Computed values

Calculations on Sr4Rh2HfO9 (space group P321) with r2SCAN yield a G-modulus of 53.0 GPa, a Young's modulus of elasticity of 137 GPa, a transverse contraction ratio of 0.30, a mass per unit volume of 6.61 g/cm³, a B of 111 GPa and a universal anisotropy factor AU of 0.39.